Relaxed structures from a DFT study of interstitial O near the interface of amorphous HfO2 on amorphous InGaZn4O7

They can include metastable forms and reference structures, such as a clean host or a free molecule. Learned potentials proposed many of the starting structures, and made any amorphous part.

A periodic cell (Ga11Hf40In11O158Zn44, charge +1, net moment 1 μB), relaxed in r2SCAN:
264
Lattice="11 0 0 0 11 0 0 0 26.5684" pbc="T T T"
Zn 10.129 0.459 0.054
O 4.38 8.602 0.141
O 10.976 7.201 0.562
O 3.006 6.375 0.653
O 9.595 9.664 0.716
In 1.412 2.515 0.826
O 6.723 8.938 0.97
Zn 7.392 7.099 1.131
O 6.217 5.543 1.3
Zn 5.891 1.875 1.447
O 5.247 0.007 1.534
O 1.262 4.487 1.46
Zn 3.071 8.129 1.542
O 2.104 9.803 1.59
In 7.875 10.512 1.68
O 10.683 1.696 1.817
Zn 4.458 5.805 2.038
Zn 3.489 0.193 2.22
Zn 10.224 8.162 2.157
O 0.924 9.832 2.217
O 7.702 1.492 2.343
O 2.533 1.819 2.473
O 5.237 3.355 2.527
Zn 5.579 9.041 2.609
Ga 9.233 2.423 2.727
O 8.834 4.182 2.664
Zn 6.868 4.363 2.731
O 8.499 7.35 2.747
O 4.333 7.664 2.957
Zn 1.414 5.152 3.217
Zn 0.867 1.798 3.624
O 7.033 9.952 3.641
O 3.388 5.376 3.651
O 0.115 6.497 3.68
In 3.648 3.188 3.789
O 10.21 9.163 4.01
O 4.009 10.526 4.009
In 9.029 5.775 4.089
Zn 5.788 0.246 4.418
O 9.943 1.875 4.442
O 1.633 3.478 4.42
O 2.192 8.341 4.54
O 7.064 4.906 4.625
Zn 8.241 8.748 4.561
Ga 3.578 6.972 4.692
Zn 10.144 10.952 4.74
Ga 0.405 7.936 4.786
O 5.019 2.062 5.008
O 1.271 0.304 5.069
Ga 2.72 10.018 5.165
Zn 6.356 3.378 5.485
O 8.257 7.2 5.685
O 10.018 4.971 5.84
O 5.02 7.361 5.772
Zn 1.012 4.697 5.891
Zn 9.55 3.078 6.067
Zn 6.519 6.148 6.121
O 8.882 10.394 6.115
O 2.38 6.089 6.246
O 5.996 10.853 6.398
Ga 1.184 1.371 6.614
O 0.104 7.927 6.595
O 7.763 2.423 6.701
Zn 4.674 1.323 6.772
Zn 5.345 8.987 6.764
Ga 7.681 0.514 6.946
O 0.44 3.006 6.908
O 5.327 4.485 6.876
O 3.279 9.5 6.877
In 9.456 6.573 7.33
O 2.848 1.149 7.38
Zn 10.213 9.57 7.381
Zn 3.702 5.303 7.494
Zn 1.977 7.669 7.575
O 0.099 0.318 7.682
O 7.606 5.537 7.967
In 6.57 3.667 8.426
O 6.345 8.358 8.355
O 5.23 2.027 8.504
Ga 2.657 10.48 8.458
Zn 0.633 3.889 8.706
O 10.684 5.576 8.725
O 7.701 0.292 8.754
O 3.476 6.914 8.84
O 9.398 8.396 8.75
O 1.445 9.117 8.834
O 2.596 4.161 8.877
Zn 3.311 2.374 9.207
Ga 0.231 0.939 9.424
Zn 4.63 8.37 9.459
Zn 5.742 0.557 9.633
In 6.734 6.475 9.614
O 4.19 10.265 9.583
O 2.037 0.798 9.817
O 10.668 2.609 9.806
In 7.711 9.361 9.8
O 5.336 4.909 10.018
In 10.947 8.954 10.32
Zn 8.27 1.373 10.426
O 7.365 3.138 10.405
In 3.278 5.524 10.447
O 10.102 10.891 10.374
Ga 10.286 5.925 10.462
O 8.434 6.134 10.874
O 6.047 8.011 10.862
O 4.075 2.11 11.032
O 0.553 7.115 11.061
O 6.906 10.997 11.096
Zn 5.572 3.371 11.359
In 3.322 -0.001 11.52
O 8.943 8.879 11.5
Zn 8.418 4.282 11.637
O 10.418 4.562 11.72
Zn 10.776 2.639 11.766
O 1.581 9.809 11.918
O 2.285 4.602 12.074
O 3.71 6.901 12.089
Zn 2.068 7.97 12.167
Zn 9.416 10.644 12.241
O 9.086 1.614 12.286
Zn 2.747 2.678 12.397
Zn 8.3 7.396 12.544
Ga 5.163 7.961 12.579
O 4.704 9.753 12.58
Zn 6.376 10.789 12.941
O 1.019 1.837 12.974
Zn 0.566 5.459 13.063
O 5.142 4.023 13.159
O 6.547 7.032 13.414
O 3.71 0.959 13.45
O 8.183 4.116 13.562
Zn 3.487 5.138 13.602
Zn 1.046 10.884 13.688
O 6.543 1.624 13.778
O 1.389 7.131 13.769
Ga 8.273 2.284 13.857
O 9.552 6.674 13.872
O 10.212 9.987 13.873
Zn 6.481 5.092 13.975
Zn 10.746 8.136 14.315
O 7.161 9.593 14.279
O 2.957 3.225 14.398
O 10.94 4.284 14.635
Zn 4.076 10.278 14.591
Hf 4.809 2.246 14.67
O 4.518 8.217 14.71
O 2.183 9.744 14.879
Hf 1.143 2.708 14.986
O 9.318 1.534 15.174
Hf 9.286 5.27 15.334
O 3.114 5.773 15.427
Hf 2.578 7.729 15.407
Hf 8.743 10.335 15.361
Hf 6.509 7.849 15.516
O 0.979 0.875 15.613
O 7.267 5.9 15.608
O 4.764 0.695 16.011
O 5.119 3.778 16.028
O 0.642 7.959 16.147
O 8.47 8.351 16.103
O 8.211 3.769 16.231
O 7.535 0.472 16.535
O 10.239 10.014 16.629
O 1.846 3.326 16.82
Hf 1.306 10.281 16.862
O 5.375 6.561 17.011
O 5.872 9.101 17.001
Hf 3.403 4.646 17.101
O 9.819 6.028 17.125
Hf 8.744 2.069 17.208
O 2.9 8.769 17.185
Hf 6.608 4.716 17.366
Hf 10.088 8.036 17.446
Hf 5.846 0.065 17.65
O 1.946 0.689 18.092
O 10.257 3.516 18.077
Hf 4.468 7.92 18.181
O 10.158 1.034 18.299
O 7.252 2.852 18.321
O 2.978 6.216 18.324
Hf 0.918 2.304 18.514
O 4.893 4.258 18.494
O 0.328 9.372 18.646
O 7.688 5.81 18.748
O 8.751 8.652 18.915
O 7.497 0.262 18.998
O 4.736 9.872 18.966
O 5.11 1.483 19.211
Hf 9.567 5.101 19.189
O 2.314 3.783 19.252
O 0.291 6.811 19.345
Hf 9.365 10.593 19.55
O 5.633 7.408 19.825
Hf 4.197 3.224 20.081
Hf 1.854 5.658 20.087
Hf 7.204 1.963 20.283
Hf 7.659 7.666 20.281
O 8.628 3.623 20.393
Hf 1.065 8.747 20.374
O 0.618 1.988 20.523
O 2.755 7.559 20.622
O 2.398 10.287 20.555
Hf 4.36 10.955 20.554
O 8.976 1.1 20.847
O 10.923 4.645 20.772
O 8.982 6.39 20.939
O 5.909 3.382 21.124
O 10.878 10.33 21.05
O 3.325 1.655 21.152
O 3.61 5.015 21.186
O 8.35 9.499 21.288
O 6.166 0.5 21.435
Hf 9.99 2.717 21.573
Hf 4.693 7.36 21.654
Hf 1.586 0.699 21.803
O 4.708 9.423 21.899
O 10.944 7.957 22.073
O 6.712 7.963 22.158
O 1.413 5.919 22.313
Hf 10.228 5.872 22.453
O 5.758 5.859 22.635
O 7.898 2.515 22.717
Hf 6.605 10.012 22.702
Hf 9.88 9.857 22.834
O 10.872 1.161 22.967
O 1.805 3.292 22.973
Hf 6.575 4.059 22.956
O 1.626 9.688 22.986
Hf 3.034 4.725 23.147
O 10.305 3.88 23.251
O 8.302 5.485 23.431
O 3.573 7.21 23.356
Hf 1.536 7.672 23.463
O 8.284 10.887 23.547
O 2.435 0.979 23.728
O 4.673 3.481 23.652
O 8.829 8.285 23.796
Hf 7.118 7.068 24.093
O 5.747 0.588 24.257
Hf 0.614 2.513 24.437
O 10.956 6.726 24.497
O 6.05 8.874 24.514
Hf 7.719 1.488 24.647
O 10.773 9.73 24.747
Hf 4.076 1.883 24.859
Zn 9.158 4.179 24.927
O 2.434 5.681 24.869
Hf 1.868 10.422 24.935
O 7.273 3.577 24.992
O 5.606 6.096 25.238
O 9.561 1.866 25.311
O 2.172 8.416 25.269
Hf 3.919 7.137 25.472
O 2.424 2.914 25.59
O 10.971 4.088 25.741
Hf 9.83 8.137 25.658
O 3.664 0.021 25.793
O 8.195 6.994 25.91
O 0.906 0.896 25.98
Hf 5.569 10.161 26.081
O 7.318 0.339 26.321
Zn 5.968 4.407 26.258
O 5.177 2.601 26.352
Hf 1.066 5.669 26.411

A periodic cell (Ga11Hf40In11O158Zn44, charge +1, net moment 1 μB), relaxed in r2SCAN:
264
Lattice="11 0 0 0 11 0 0 0 26.5684" pbc="T T T"
O 4.351 8.622 0.132
O 10.96 7.151 0.572
O 3.009 6.378 0.672
O 9.59 9.592 0.739
In 1.416 2.404 0.854
O 1.475 10.348 0.922
O 6.715 8.943 0.978
Zn 7.363 7.102 1.128
O 6.227 5.528 1.291
O 5.274 0.021 1.545
Zn 5.909 1.89 1.451
O 1.295 4.419 1.454
Zn 3.105 8.13 1.574
In 7.905 10.519 1.667
O 2.077 9.726 1.942
O 10.781 1.715 1.992
Zn 4.471 5.784 2.036
Zn 10.146 8.074 2.141
Zn 3.564 0.19 2.344
O 7.734 1.497 2.329
O 2.603 1.809 2.504
O 5.268 3.365 2.537
O 8.858 4.171 2.691
Zn 6.901 4.366 2.729
Zn 5.636 9.015 2.656
Ga 9.265 2.41 2.774
O 8.452 7.316 2.776
O 4.391 7.636 2.967
Zn 1.42 5.118 3.205
O 3.393 5.369 3.647
O 7.091 9.958 3.641
Zn 0.896 1.826 3.668
O 0.121 6.474 3.664
In 3.682 3.192 3.802
O 10.308 9.169 3.895
In 9.04 5.754 4.116
O 4.099 10.467 4.076
Zn 5.863 0.252 4.435
O 1.668 3.479 4.45
O 9.917 1.86 4.521
O 2.232 8.324 4.533
O 7.076 4.899 4.638
Zn 8.289 8.754 4.573
Ga 3.613 6.955 4.692
Ga 0.44 7.926 4.748
Zn 10.18 10.936 4.708
O 5.055 2.046 5.01
O 1.305 0.285 5.071
Ga 2.75 9.996 5.18
Zn 6.385 3.365 5.495
O 8.29 7.201 5.687
O 5.045 7.345 5.785
Zn 1.036 4.697 5.91
O 10.041 4.964 5.862
Zn 9.57 3.071 6.104
Zn 6.544 6.137 6.135
O 8.917 10.352 6.087
O 2.406 6.085 6.252
O 6.038 10.84 6.411
Ga 1.203 1.365 6.612
O 0.126 7.928 6.556
O 7.779 2.409 6.729
Zn 4.704 1.306 6.774
Zn 5.371 8.978 6.761
Ga 7.733 0.491 6.94
O 0.474 3.004 6.925
O 5.338 4.463 6.883
O 3.3 9.471 6.891
In 9.482 6.576 7.333
O 2.871 1.126 7.37
Zn 10.265 9.56 7.378
Zn 3.722 5.296 7.502
Zn 2.005 7.671 7.559
O 0.09 0.333 7.673
O 7.618 5.532 7.962
In 6.586 3.653 8.428
O 6.365 8.35 8.357
O 5.241 2.011 8.511
Ga 2.674 10.473 8.459
O 7.737 0.275 8.75
Zn 0.651 3.887 8.718
O 10.7 5.574 8.73
O 9.427 8.391 8.743
O 3.489 6.913 8.846
O 1.435 9.124 8.807
O 2.614 4.156 8.884
Zn 3.327 2.368 9.205
Ga 0.238 0.94 9.419
Zn 4.646 8.365 9.459
Zn 5.762 0.539 9.626
In 6.742 6.466 9.611
O 4.2 10.258 9.587
O 2.046 0.796 9.807
O 10.673 2.608 9.809
In 7.734 9.349 9.792
O 5.345 4.903 10.02
In 10.964 8.955 10.323
Zn 8.284 1.368 10.42
O 7.373 3.131 10.407
O 10.118 10.89 10.378
In 3.288 5.522 10.451
Ga 10.296 5.926 10.464
O 8.442 6.133 10.87
O 6.058 8.003 10.862
O 4.075 2.108 11.038
O 0.567 7.114 11.058
O 6.921 10.988 11.09
Zn 5.577 3.364 11.361
In 3.327 0.002 11.52
O 8.956 8.873 11.496
Zn 8.423 4.281 11.634
O 10.422 4.562 11.722
Zn 10.775 2.637 11.767
O 1.587 9.805 11.91
O 2.285 4.604 12.075
O 3.716 6.899 12.096
Zn 2.076 7.968 12.169
Zn 9.416 10.642 12.238
O 9.086 1.614 12.286
Zn 2.744 2.68 12.396
Zn 8.299 7.397 12.54
Ga 5.168 7.963 12.574
O 4.708 9.754 12.575
Zn 6.377 10.791 12.936
O 1.018 1.834 12.973
Zn 0.568 5.46 13.065
O 5.141 4.024 13.157
O 6.548 7.037 13.416
O 3.706 0.955 13.454
O 8.178 4.118 13.557
Zn 3.487 5.139 13.604
Zn 1.042 10.885 13.685
O 6.537 1.625 13.772
O 1.384 7.136 13.767
Ga 8.267 2.285 13.852
O 9.548 6.676 13.871
O 10.208 9.99 13.873
Zn 6.477 5.097 13.971
Zn 10.74 8.139 14.316
O 7.157 9.598 14.279
O 2.952 3.226 14.394
O 10.933 4.284 14.633
Zn 4.074 10.279 14.592
Hf 4.803 2.248 14.671
O 4.514 8.226 14.713
O 2.175 9.748 14.875
Hf 1.139 2.711 14.985
O 9.305 1.535 15.173
Hf 9.277 5.271 15.329
O 3.103 5.777 15.425
Hf 2.571 7.734 15.404
Hf 8.737 10.339 15.364
Hf 6.504 7.854 15.519
O 0.971 0.882 15.618
O 7.258 5.904 15.606
O 4.759 0.701 16.014
O 5.104 3.784 16.025
O 0.637 7.956 16.146
O 8.462 8.355 16.106
O 8.196 3.771 16.225
O 7.53 0.469 16.547
O 10.237 10.013 16.622
O 1.838 3.327 16.816
Hf 1.3 10.286 16.861
O 5.363 6.567 17.006
O 5.866 9.106 17.01
Hf 3.388 4.656 17.104
O 9.807 6.03 17.118
Hf 8.731 2.077 17.206
O 2.892 8.778 17.18
Hf 6.593 4.718 17.359
Hf 10.086 8.037 17.448
Hf 5.833 0.072 17.659
O 1.937 0.689 18.102
O 10.243 3.517 18.07
Hf 4.459 7.93 18.176
O 10.143 1.036 18.297
O 7.237 2.854 18.318
O 2.966 6.231 18.327
Hf 0.905 2.305 18.512
O 4.878 4.265 18.489
O 0.325 9.381 18.638
O 7.67 5.819 18.734
O 8.743 8.661 18.914
O 7.471 0.265 19.014
O 4.707 9.883 18.971
O 5.091 1.491 19.215
O 2.296 3.797 19.239
Hf 9.549 5.11 19.173
O 0.268 6.821 19.322
Hf 9.344 10.605 19.551
O 5.613 7.418 19.827
Hf 4.172 3.231 20.073
Hf 1.83 5.667 20.083
Hf 7.183 1.975 20.292
Hf 7.642 7.68 20.275
O 8.611 3.636 20.385
Hf 1.038 8.761 20.369
O 0.611 2.001 20.522
O 2.719 7.567 20.644
O 2.381 10.283 20.618
Hf 4.338 10.968 20.564
O 8.96 1.116 20.843
O 10.909 4.66 20.753
O 8.958 6.396 20.921
O 10.854 10.345 21.043
O 3.303 1.669 21.148
O 5.884 3.405 21.108
O 3.582 5.017 21.182
O 8.339 9.507 21.293
O 6.142 0.508 21.443
Hf 9.983 2.73 21.555
Hf 4.67 7.379 21.653
Hf 1.568 0.719 21.838
O 4.688 9.431 21.91
O 10.921 7.952 22.042
O 6.697 7.972 22.156
O 1.39 5.91 22.313
Hf 10.202 5.888 22.436
O 5.718 5.882 22.644
O 7.842 2.521 22.691
Hf 6.593 10.017 22.707
Hf 9.874 9.862 22.833
Hf 6.542 4.083 22.938
O 10.851 1.198 22.966
O 1.802 3.272 22.988
Hf 3.012 4.728 23.143
O 1.455 9.711 23.054
O 10.27 3.907 23.226
O 8.271 5.508 23.411
O 3.55 7.219 23.359
Hf 1.522 7.677 23.445
O 8.269 10.908 23.534
O 2.475 0.919 23.73
O 4.652 3.489 23.652
O 8.82 8.288 23.796
Hf 7.087 7.083 24.093
O 5.712 0.582 24.268
Hf 0.552 2.57 24.447
O 10.942 6.754 24.465
O 6.048 8.89 24.521
Hf 7.649 1.52 24.611
O 10.658 9.812 24.831
Hf 4.036 1.895 24.864
Zn 9.108 4.221 24.911
O 2.419 5.671 24.877
O 7.233 3.609 24.959
Hf 1.833 10.436 25.013
O 5.58 6.12 25.246
O 9.485 1.911 25.262
O 2.132 8.411 25.258
Hf 3.884 7.144 25.478
O 2.393 2.918 25.611
O 10.908 4.135 25.725
Hf 9.816 8.092 25.654
O 3.64 0.053 25.842
O 0.787 0.992 25.874
O 8.181 6.974 25.909
Hf 5.555 10.176 26.1
Zn 9.998 0.253 26.238
Zn 5.944 4.413 26.249
O 7.356 0.308 26.289
O 5.191 2.59 26.345
Hf 1.074 5.624 26.445

A periodic cell (Ga11Hf40In11O158Zn44), relaxed in r2SCAN:
264
Lattice="11 0 0 0 11 0 0 0 26.5684" pbc="T T T"
O 4.34 8.627 0.124
O 2.913 6.468 0.635
O 10.943 7.101 0.565
In 1.594 2.5 0.747
O 6.726 8.925 0.944
O 9.758 9.478 0.897
Zn 0.168 10.81 1.048
Zn 7.377 7.111 1.134
O 1.301 4.435 1.393
O 6.179 5.585 1.366
Zn 2.822 8.359 1.449
O 1.822 9.951 1.573
In 8.005 10.419 1.577
O 5.173 10.902 1.606
Zn 6.022 1.642 1.722
Zn 4.4 6.041 1.948
O 10.93 1.598 1.986
Zn 3.319 0.018 2.185
Zn 10.208 7.916 2.203
O 7.914 1.347 2.326
O 2.688 1.863 2.415
O 5.461 3.215 2.576
Zn 5.536 9.088 2.551
O 8.919 4.103 2.674
Zn 6.954 4.38 2.703
Ga 9.371 2.35 2.756
O 8.46 7.243 2.79
O 4.193 7.791 2.881
Zn 1.484 5.131 3.148
O 3.466 5.389 3.582
O 0.153 6.481 3.643
O 7.053 9.915 3.6
Zn 1.039 1.816 3.669
In 3.774 3.205 3.72
O 10.275 9.153 3.93
O 3.984 10.592 4.049
In 9.07 5.699 4.124
Zn 5.795 0.179 4.417
O 1.744 3.506 4.401
O 10.006 1.869 4.501
Zn 8.242 8.697 4.499
O 7.117 4.871 4.627
Ga 3.608 7.005 4.624
O 2.2 8.34 4.591
Zn 10.171 10.933 4.724
Ga 0.422 7.929 4.773
O 5.058 2.053 5.024
O 1.285 0.293 5.08
Ga 2.738 10.013 5.191
Zn 6.402 3.348 5.482
O 8.298 7.183 5.679
O 5.07 7.371 5.691
Zn 1.08 4.681 5.877
O 10.079 4.954 5.856
Zn 9.596 3.057 6.09
Zn 6.546 6.137 6.095
O 8.915 10.374 6.102
O 2.425 6.084 6.226
O 6.026 10.832 6.399
Ga 1.202 1.353 6.627
O 0.118 7.918 6.582
O 7.802 2.409 6.721
Zn 5.373 8.964 6.747
Zn 4.695 1.304 6.763
Ga 7.716 0.493 6.938
O 0.502 3.006 6.908
O 5.372 4.499 6.87
O 3.308 9.467 6.899
In 9.486 6.57 7.333
O 2.872 1.116 7.381
Zn 10.236 9.562 7.38
Zn 3.732 5.297 7.478
Zn 2.017 7.676 7.544
O 0.098 0.324 7.691
O 7.647 5.524 7.972
O 6.363 8.339 8.344
In 6.599 3.658 8.42
O 5.25 2.021 8.495
Ga 2.683 10.466 8.471
Zn 0.669 3.892 8.705
O 10.715 5.575 8.727
O 7.72 0.274 8.75
O 3.502 6.913 8.827
O 9.418 8.394 8.752
O 1.45 9.116 8.821
O 2.633 4.158 8.87
Zn 3.339 2.369 9.203
Ga 0.252 0.94 9.433
Zn 4.653 8.365 9.458
Zn 5.763 0.554 9.629
In 6.758 6.469 9.606
O 4.212 10.26 9.594
O 2.06 0.798 9.819
O 10.69 2.614 9.797
In 7.724 9.351 9.802
O 5.362 4.906 10.018
In 10.963 8.96 10.326
Zn 8.288 1.364 10.431
O 7.384 3.13 10.403
In 3.306 5.529 10.441
O 10.118 10.901 10.387
Ga 10.304 5.926 10.459
O 8.453 6.134 10.873
O 6.074 8.01 10.854
O 4.101 2.113 11.032
O 0.562 7.119 11.065
O 6.924 10.998 11.097
Zn 5.594 3.377 11.371
In 3.34 0.003 11.532
O 8.962 8.878 11.498
Zn 8.431 4.281 11.636
O 10.431 4.562 11.713
Zn 10.774 2.638 11.761
O 1.597 9.805 11.905
O 2.301 4.618 12.06
O 3.731 6.918 12.071
Zn 2.083 7.969 12.172
O 9.089 1.617 12.302
Zn 9.416 10.644 12.252
Zn 2.756 2.689 12.371
Zn 8.328 7.397 12.549
Ga 5.183 7.968 12.579
O 4.732 9.758 12.57
O 1.04 1.823 12.93
Zn 6.387 10.81 12.95
Zn 0.562 5.471 13.064
O 5.156 4.043 13.166
O 6.572 7.047 13.411
O 3.732 0.95 13.458
O 8.185 4.121 13.554
Zn 3.482 5.133 13.618
Zn 1.054 10.871 13.678
O 6.544 1.643 13.783
O 1.405 7.128 13.769
Ga 8.279 2.292 13.883
O 9.569 6.665 13.882
O 10.222 9.979 13.872
Zn 6.493 5.11 13.985
Zn 10.756 8.129 14.346
O 7.197 9.616 14.273
O 2.959 3.223 14.352
O 10.931 4.269 14.602
Zn 4.089 10.278 14.595
Hf 4.808 2.267 14.68
O 4.538 8.224 14.701
Hf 1.14 2.698 14.949
O 2.195 9.728 14.861
O 9.328 1.541 15.192
Hf 9.285 5.246 15.338
O 3.12 5.77 15.444
Hf 2.594 7.723 15.414
Hf 8.77 10.358 15.378
Hf 6.541 7.876 15.515
O 0.995 0.863 15.568
O 7.287 5.922 15.606
O 4.766 0.711 16.017
O 5.101 3.782 16.059
O 8.484 8.373 16.123
O 8.161 3.756 16.211
O 0.663 7.934 16.159
O 7.532 0.485 16.539
O 10.28 10.002 16.611
O 1.838 3.337 16.748
Hf 1.337 10.287 16.85
O 5.412 6.607 17.001
O 5.896 9.141 16.99
Hf 3.399 4.652 17.144
O 9.821 6.035 17.107
O 2.933 8.795 17.169
Hf 8.712 2.092 17.268
Hf 6.625 4.768 17.398
Hf 10.117 8.05 17.476
Hf 5.851 0.116 17.656
O 1.978 0.722 18.036
O 10.227 3.513 17.992
Hf 4.511 7.963 18.162
O 10.178 1.034 18.268
O 2.991 6.274 18.342
O 7.294 2.98 18.407
Hf 0.927 2.324 18.451
O 4.924 4.345 18.512
O 0.389 9.383 18.624
O 7.717 5.905 18.767
O 8.77 8.718 18.938
O 7.545 0.433 19.005
O 4.761 9.903 18.958
O 2.401 3.808 19.092
O 5.067 1.518 19.155
Hf 9.63 5.135 19.158
O 0.24 6.833 19.295
Hf 9.363 10.675 19.591
O 5.614 7.443 19.841
Hf 4.198 3.228 20.055
Hf 1.836 5.646 20.063
Hf 7.669 7.675 20.27
O 0.706 1.896 20.421
Hf 7.271 2.076 20.404
Hf 1.061 8.782 20.381
Hf 4.36 0.007 20.533
O 8.727 3.711 20.454
O 0.13 4.498 20.453
O 2.409 10.304 20.578
O 2.682 7.526 20.76
O 9.065 1.226 20.889
O 9.012 6.417 20.971
O 10.875 10.345 21.04
O 5.897 3.513 21.069
O 3.349 1.69 21.166
O 3.409 4.844 21.275
O 8.347 9.571 21.299
O 6.174 0.541 21.378
Hf 10.227 2.852 21.479
Hf 4.669 7.434 21.688
Hf 1.601 0.72 21.851
O 4.715 9.48 21.871
O 10.964 7.988 22.057
O 6.721 8.007 22.154
O 1.257 5.841 22.361
O 7.586 2.478 22.73
O 5.671 5.939 22.656
Hf 10.009 6.106 22.699
Hf 6.592 10.068 22.677
O 1.421 3.01 22.754
Hf 9.895 9.905 22.841
O 10.821 1.045 22.996
Hf 6.388 4.086 22.993
O 1.541 9.707 23.004
O 10.168 4.033 23.145
Hf 2.667 4.443 23.144
O 3.591 7.455 23.404
Hf 1.569 7.664 23.411
O 8.144 5.483 23.513
O 4.484 3.432 23.564
O 8.255 10.858 23.607
O 2.563 0.87 23.705
O 8.948 8.077 23.684
Hf 7.044 7.138 24.103
O 5.653 0.542 24.177
Hf 0.306 2.46 24.498
O 10.986 6.746 24.545
O 6.084 8.943 24.514
Hf 7.594 1.499 24.661
Hf 4.038 1.814 24.816
O 2.42 5.697 24.777
O 10.701 9.727 24.777
Zn 8.992 4.158 24.896
O 7.04 3.614 25.008
Hf 1.799 10.42 24.953
O 9.388 2.129 25.126
O 2.224 2.978 25.305
O 5.577 6.204 25.273
O 2.069 8.422 25.279
Hf 3.854 7.178 25.463
O 10.844 4.167 25.695
Hf 9.863 8.117 25.672
O 3.573 0.052 25.864
O 8.168 7.078 25.912
O 0.792 0.919 26.005
Hf 5.51 10.194 26.098
O 7.301 0.251 26.289
Zn 5.931 4.564 26.288
Hf 1.047 5.638 26.345
O 5.539 1.994 26.375
O 4.542 3.109 26.417
